Calculated properties

[B3LYP-D4/C-PCM] the third intermediate in the aqueous cleavage of the Si-N bond of Si(NHSiH3)(OSiH3)(OH)-NHSiH3 (a cluster model of silicon oxynitride) by acid hydrolysis with H3O⁺, 3 further explicit waters, etchant at 1 mol/L, associative path; at this point: adduct: d(Si–N) for the bond to the leaving group = 1.994 Å
[B3LYP-D4/C-PCM] third intermediate in the aqueous cleavage of the Si-N bond of SiF3-N(SiH3)2 (a cluster model of silicon nitride) by HF with H3PO4, 3 further explicit waters, etchant at 1 mol/L, its parts already together, associative path; at this point: adduct: d(Si–N) for the bond to the leaving group = 1.980 Å, interatomic distance between Si and O in the new bond = 1.834 Å, angle between the newly formed bond and the leaving-group bond = 87 deg
[B3LYP-D4/C-PCM] third intermediate in the aqueous cleavage of the Si-N bond of Si(NH2)3-N(SiH3)2 (a cluster model of silicon nitride) by HF with H3O⁺, 3 further explicit waters, etchant at 1 mol/L, its parts already together, associative path; at this point: adduct: d(Si–N) for the bond to the leaving group = 1.730 Å, interatomic distance between Si and O in the new bond = 1.634 Å, angle between the newly formed bond and the leaving-group bond = 119 deg
[B3LYP-D4/C-PCM] first intermediate in the aqueous cleavage of the Si-N bond of Si(NH2)2(OH)-NHSiH3 (a cluster model of silicon nitride) by two HF, 3 further explicit waters, etchant at 1 mol/L, its parts already together, associative path; at this point: adduct: d(Si–N) for the bond to the leaving group = 1.768 Å, interatomic distance between Si and F in the new bond = 1.711 Å, angle between the newly formed bond and the leaving-group bond = 91 deg
[B3LYP-D4/C-PCM] fourth intermediate in the aqueous cleavage of the Si-N bond of Si(NH2)2F-NHSiH3 (a cluster model of silicon nitride) by water, 2 further explicit waters, in pure water, associative path; at this point: adduct: d(Si–N) for the bond to the leaving group = 2.023 Å, interatomic distance between Si and O in the new bond = 1.595 Å, angle between the newly formed bond and the leaving-group bond = 92 deg
[B3LYP-D4/C-PCM] the fourth transition state in the aqueous cleavage of the Si-N bond of Si(NH2)2F-NHSiH3 (a cluster model of silicon nitride) by H3PO4, 4 further explicit waters, etchant at 1 mol/L, associative path; at this point: H transfer: d(Si–N) for the bond to the leaving group = 1.771 Å, imaginary frequency (absolute value) = 768 cm⁻¹
[B3LYP-D4/C-PCM] the second intermediate in the aqueous cleavage of the Si-N bond of Si(NHSiH3)(OH)2-NHSiH3 (a cluster model of silicon nitride) by acid hydrolysis with H3O⁺, 3 further explicit waters, etchant at 1 mol/L, associative path; at this point: adduct: d(Si–N) for the bond to the leaving group = 1.766 Å
[B3LYP-D4/C-PCM] fourth transition state in the aqueous cleavage of the Si-N bond of SiF3-NH2 (a cluster model of silicon nitride) by OH⁻, 3 further explicit waters, etchant at 1 mol/L, associative path; at this point: H transfer: d(Si–N) for the bond to the leaving group = 1.972 Å, imaginary frequency (absolute value) = 739 cm⁻¹
[B3LYP-D4/C-PCM] 2nd intermediate in Si-N cleavage with OH⁻(aq) as the etching species and the Si(NH2)3-N(CH3)SiH3 cluster standing in for SiCN, 3 further explicit waters, etchant at 1 mol/L, associative path; at this point: adduct: d(Si–N) for the bond to the leaving group = 1.790 Å, interatomic distance between Si and O in the new bond = 1.663 Å, angle between the newly formed bond and the leaving-group bond = 94 deg
[B3LYP-D4/C-PCM] second intermediate in the aqueous cleavage of the Si-N bond of SiF3-N(SiH3)2 (a cluster model of silicon nitride) by acid hydrolysis with H3O⁺, 3 further explicit waters, etchant at 1 mol/L, associative path; at this point: adduct: d(Si–N) for the bond to the leaving group = 1.731 Å, interatomic distance between Si and O in the new bond = 1.692 Å, angle between the newly formed bond and the leaving-group bond = 123 deg
[B3LYP-D4/C-PCM] fifth intermediate in the aqueous cleavage of the Si-N bond of Si(NH2)2F-NHSiH3 (a cluster model of silicon nitride) by HF2⁻, 2 further explicit waters, etchant at 1 mol/L, associative path; at this point: adduct: d(Si–N) for the bond to the leaving group = 2.049 Å
[B3LYP-D4/C-PCM] the fifth transition state in the aqueous cleavage of the Si-N bond of Si(NH2)3-NHSi(OH)3 (a cluster model of silicon nitride) by OH⁻, 3 further explicit waters, etchant at 1 mol/L, associative path; at this point: Si-N breaks: d(Si–N) for the bond to the leaving group = 2.561 Å, imaginary frequency (absolute value) = 100 cm⁻¹
[B3LYP-D4/C-PCM] first intermediate in the aqueous cleavage of the Si-N bond of Si(NH2)3-NHSi(NH2)3 (a cluster model of silicon nitride) by water, 3 further explicit waters, in pure water, associative path; at this point: adduct: d(Si–N) for the bond to the leaving group = 1.751 Å, interatomic distance between Si and O in the new bond = 1.728 Å, angle between the newly formed bond and the leaving-group bond = 97 deg
[B3LYP-D4/C-PCM] second intermediate in the aqueous cleavage of the Si-N bond of Si(NHSiH3)2F-NHSiH3 (a cluster model of silicon nitride) by water, 3 further explicit waters, in pure water, associative path; at this point: adduct: d(Si–N) for the bond to the leaving group = 1.997 Å, interatomic distance between Si and O in the new bond = 1.691 Å, angle between the newly formed bond and the leaving-group bond = 85 deg
[B3LYP-D4/C-PCM] the intermediate in the aqueous cleavage of the Si-N bond of Si(OH)3-NH2 (a cluster model of silicon nitride) by acetic acid, 3 further explicit waters, etchant at 1 mol/L, associative path; at this point: adduct: d(Si–N) for the bond to the leaving group = 1.946 Å
[B3LYP-D4/C-PCM] fourth transition state in the aqueous cleavage of the Si-N bond of Si(NH2)3-NHSi(OH)3 (a cluster model of silicon nitride) by water (helped by H3PO4), 3 further explicit waters, etchant at 1 mol/L, associative path; at this point: Si-O forms: d(Si–N) for the bond to the leaving group = 1.710 Å, imaginary frequency (absolute value) = 87 cm⁻¹, forming Si–O bond distance = 3.030 Å, angle of the bond being formed to the leaving-group bond = 169 deg